Calculated properties

Y4Bi3PS4 (#121) by DFT-HSE06 -> volume 24 Å³/atom
CaIn2Ir4Sn4 (#121) by SevenNet-l3i5 (machine-learned potential) -> volume 22 Å³/atom
Sc2Au6In (#12) by DFT-PBEsol -> volume 18 Å³/atom
Zr4TaN4 (#87) by r²SCAN+SOC -> volume 13 Å³/atom
LiHg2InS4 (#31) by DFT-r2SCAN -> volume 24 Å³/atom
Ta2Te2Se (C2/m) by rVV10 -> volume 26 Å³/atom
Hf5W (#65) by r²SCAN+SOC -> volume 21 Å³/atom
YScIrZn (#216) by DFT-PBEsol -> volume 19 Å³/atom
Ag5Cu (#38) by DFT-PBEsol -> volume 16 Å³/atom
ordered PtGe0.5Si0.5 (#26) by MACE-MPA-0 (machine-learned potential) -> volume 16 Å³/atom
Ti4Zn2AlGa5 (#8) by DFT-PBEsol -> volume 15 Å³/atom
MgSbSe2I (#12) by DFT-HSE06 -> volume 28 Å³/atom
HfNbTi2O8 (#65) by DFT-r2SCAN -> volume 11 Å³/atom
Sr2TiMoO6 (#123) by DFT-PBEsol -> volume 12 Å³/atom
Rb2Cd2OSe2 (#2) by DFT-PBEsol -> volume 27 Å³/atom
In5NP2Sb2 (#160) by DFT-r2SCAN -> volume 27 Å³/atom
FeCoB2 (#26) by DFT-PBEsol -> volume 8 Å³/atom
ScIn3Zn2N2 (#38) by PET-MAD-S 1.6 (machine-learned potential) -> volume 17 Å³/atom
BaSrTlInI6 (#146) by DFT-r2SCAN -> volume 50 Å³/atom
Y2IrSi (#38) by DFT-r2SCAN -> volume 22 Å³/atom
CaRh2GaSi (#107) by SevenNet-l3i5 (machine-learned potential) -> volume 18 Å³/atom
Zr6RuTeSe (P-6) by PET-OMat-S (machine-learned potential) -> volume 21 Å³/atom
Sr5CaAs4P2 (#38) by MACE-MPA-0 (machine-learned potential) -> volume 29 Å³/atom
Sc2As (#189) by DFT-r2SCAN -> volume 20 Å³/atom